Compound  Case  Theory  Remark  Total in-plane IR intensity per cell (both components added) [km/mol]
low-cristobalite SiO₂(101) (single-silanol coverage: 4.9 nm⁻²)  band of the bend of OH bonded to Hf and Si (mixed with the Si-O stretch of OH bonded to Si; bend of OH bonded to Si; 2 modes per cell) at the reacting site before the step Hf-O-H* + Hf(NMe2)4 → Hf-O-Hf(NMe2)3* + HNMe2 (earlier: HfCl4 binds at O-H and loses Cl as HCl, then H2O replaces the grafted group's Cl with OH, releasing HCl (three times)), 1.6 nm² cell  DFT (PBEsol)  not checked against measurements; rough, from few k-points  430